Computed values

Q: What does HSE06 give for the B–C complex (B(C)–C(i)) in diamond (C)?
A: The total spin moment for q = +1 is 0 μB, the total spin moment for q = 0 is 1 μB and the total spin moment for q = -2 is 1 μB.

Task: estimate the r2SCAN result for Fe3Ni(02-21) surface in R-3m (top layer Fe3Ni, then Fe3Ni).
Answer: specific surface energy 2.38 J/m²

Q: What does DD-RSH-CAM give for a vacancy on the S sublattice in KNbS2 in P6_3/mmc?
A: The acceptor ionization energy (0/-) is 1.03 eV and the acceptor level (0/-) below Ec is 0.34 eV.

Task: estimate the r²SCAN+U result for a randomly substituted solid solution of Ti1.5V1.5O5 in C2/c.
Answer: average volume per atom 10.6 Å3/atom

Task: estimate the RPA+ on HSE06's orbitals result for diffusion of the Al(Hf)-V(Hf) complex in polar orthorhombic HfO2 (5- charge state) (remark: The guest and the vacancy have formal charges of one sign, so they may repel, and be kept together only by the definition; this method missed its lab check).
Answer: diffusion barrier along [0 0 1] 2.48 eV

Q: What does HSE06 give for ZnBeTe2(102) surface in I-42d (top layer Te, then Zn2Be2Te2, from the bulk band edges)?
A: The CBM depth below vacuum is 2.86 eV.

Task: estimate the r²SCAN+rVV10 with HSE06 band edges result for S-site Se in HfS3 in Cmcm (site 8g at 0.2 0.91 0.25).
Answer: ZPL position for hole capture by a center of charge -2 1.55 eV, Franck–Condon relaxation energy on hole trapping by the -2 charge state 0.48 eV, mean phonon energy ħω for hole capture at q = -2 28 meV, lower bound on the Huang–Rhys factor S for hole capture in charge state -2 17.2, classical nonradiative hole-trapping barrier (defect charge -2 before capture) 0.58 eV and luminescence band maximum for radiative capture of a hole by the defect with charge -2 1.06 eV

Q: What does HSE06 give for Y2AlF9(0001) surface in P-3m1 (top layer a half-occupied layer of F, then Y, from the bulk band edges)?
A: The CBM depth below vacuum is 2.68 eV.

Q: What does r²SCAN+rVV10 with HSE06 band edges give for Se-site F in AlSiSe3 in P-31m (remark: further charges may be stable)?
A: The transition level (+/-) above Ev is 1.34 eV and the transition level (+/-) below Ec is 1.17 eV.

Task: estimate the r²SCAN with HSE06 band edges result for Cu-site Cr in Y3CuGeSe7 in P6_3 (remark: further charges may be stable).
Answer: double donor level (2+/+) above Ev 1.09 eV and double donor level (2+/+) below Ec 0.97 eV

Task: estimate the r2SCAN result for Ge as a dilute alloying solute in AlB2-type YSi2 (remark: it replaces Si).
Answer: E_sol at the solubility limit 0.25 eV, ΔV 4.1 Å³ per solute atom and maximum binding energy between the solute and a neighbouring vacancy 0.36 eV

Q: What does HSE06 give for AsSe2 in C2/m?
A: The computed monolayer energy gap is 1.43 eV.

Q: What does r2SCAN give for thiospinel CuTi2S4(111) surface (top layer Ti, then Cu and, on the other side, top layer Cu, then 4 S)?
A: The surface energy averaged over both terminations is 0.85 J/m² and the tensile surface stress averaged over both faces and all in-plane directions is -1.0 N/m.

Task: estimate the r2SCAN result for a random alloy of LaRh0.5Co1.5Ge2 in I4/mmm.
Answer: mean magnitude of ms(Co) inside atomic spheres 1.20 μB and mean magnitude of ms(Rh) inside atomic spheres 0.08 μB

Task: estimate the r2SCAN result for Ca3Ti2O7(100) surface in I4/mmm (top layer Ca3Ti2O7, then Ca3Ti2O7, from the bulk band edges).
Answer: CBM depth below vacuum 2.83 eV

Q: What does r²SCAN with HSE06 band edges give for F-site O in KBi4F13 in I-4 (site 2c at 0 0.5 0.25) (remark: further charges may be stable)?
A: The ZPL energy for electron capture by the 0 charge state is 5.21 eV, the lattice relaxation energy for electron capture by the 0 charge state is 1.56 eV, the mean energy of the phonons coupled to electron capture by a center of charge 0 is 33 meV, the Huang–Rhys factor S (lower bound, electron capture, q = 0) is 46.7, the classical NMP barrier (e⁻ capture, initial charge state 0) is 2.15 eV and the vertical emission energy for radiative electron capture by the 0 state is 3.66 eV.

Task: estimate the r2SCAN result for Li2AgPb(100) surface in F-43m (top layer LiAg, then LiPb).
Answer: E_vac − EF 3.16 eV

Task: estimate the r2SCAN result for Ca2TiO4(103) surface in I4/mmm (top layer a half-occupied layer of O, then Ca, from the bulk band edges).
Answer: ionization energy 6.43 eV

Q: What does r²SCAN with HSE06 band edges give for O-site Cl in CsSb(PO4)2 in P-3 (site 2d at 1/3 2/3 0.15)?
A: The unpaired electron number in the q = +1 state is 0.00, the unpaired electron number in the q = 0 state is 1 and the unpaired electron number in the q = -1 state is 0.00.

Q: What does r²SCAN+rVV10 with HSE06 band edges give for antisite Au on the Ba sublattice in BaAu2SnS4 in C222_1 (in the growth that favours it most)?
A: The formation energy (charge +1, Fermi level at VBM) is 1.99 eV, the formation energy (charge 0, Fermi level at VBM) is 1.93 eV, the formation energy (charge -1, Fermi level at VBM) is 2.16 eV, the formation energy (charge -2, Fermi level at VBM) is 3.53 eV and the formation energy (charge -3, Fermi level at VBM) is 5.26 eV.

Q: What does r²SCAN+rVV10 with HSE06 band edges give for As-site Sn in Ba3Si2As4 in C2/c (site 8f at 0.25 0.2 0.29) (remark: further charges may be stable)?
A: The FWHM at 300 K of the luminescence from hole capture by a centre of charge -1 is 0.26 eV.

Task: estimate the r2SCAN result for a randomly substituted solid solution of Zr5Si1.5Pt1.5 in P6_3/mcm.
Answer: mean nearest-neighbour Zr–Si distance 2.86 Å, mean nearest-neighbour Zr–Pt distance 2.90 Å, average first-neighbour Si–Si interatomic distance 3.34 Å, mean nearest-neighbour Si–Pt distance 3.37 Å and average first-neighbour Pt–Pt interatomic distance 3.10 Å

Task: estimate the r²SCAN+U result for BaMn3(P2O7)2(10-1) surface in P2_1/c (top layer a half-occupied layer of O, then Mn, a half-occupied layer of O, a half-occupied layer of O, P, a half-occupied layer of O and O).
Answer: site-projected magnetic moment of the outermost Mn atoms 3.91 μB

Task: estimate the CCSD(T) embedded in RPA+ result for As migration by the interstitial mechanism in TiO2 (anatase, charge +5) (remark: this method missed its lab check).
Answer: energy barrier for migration in three dimensions 1.81 eV